Compound & Space group & Functional & Result \\
\hline
C$_{14}$H$_{14}$F$_{2}$N$_{2}$NiO$_{10}$S$_{2}$ & P$\bar{1}$, triclinic & r2SCAN+rVV10 & E$_{hull}$ 237 meV/atom; cohesive energy E$_{c}$ 4.85 eV/atom; mass per unit volume 2.04 g/cc \\
HoMn4Al8 & I4/mmm & DFT (r2SCAN) & stiffness matrix element C$_{11}$ 241 GPa; stiffness matrix element C$_{12}$ 29.3 GPa; stiffness matrix element C$_{13}$ 33.3 GPa; stiffness matrix element C$_{33}$ 202 GPa; stiffness matrix element C$_{44}$ 77.0 GPa; stiffness matrix element C$_{66}$ 73.9 GPa \\